Computed values

Hg3S2Se (Imm2, No. 44) by revPBE+D3 => volume 27.1 Å³/atom